Compound  System  Functional  Shortest Si–Co bond length between adsorbate and surface [Å]  Shortest Cl–Co bond length between adsorbate and surface [Å]  Longest intra-adsorbate Cl-Si bond length [Å]  Si-Si bond length of the adsorbed species [Å]
Si2Cl6 adsorbed on Co/Si-terminated CoSi(100) precovered with 1.9 (EtCp) per nm²  1.56 nm² cell  rev-vdW-DF2  2.25  2.28  2.43  2.38